{"formula": "non-crystalline InGaZnO4", "case": "O atom (bonded to 3 In and 1 Zn; 3.37 Å from the defect) at an O vacancy (charge +2; the missing O was bonded to 3 In and 1 Ga; nearest metals Ga at 2.1 Å, In at 2.3 Å, In at 2.4 Å, In at 2.5 Å and Zn at 3.1 Å)", "xc": "r²SCAN", "remark": "not checked against measurements; a learned potential made the glass; includes a lasting rearrangement of the glass; without the cell's charged background, about 0.2 eV higher per unit of positive charge; with the core hole its sign may differ", "initial-state oxygen 1s core-electron binding energy minus its mean value in the film without defects [eV]": -0.02, "initial-state chemical shift of the O 1s XPS binding energy from the same atom's defect-free value [eV]": -0.05}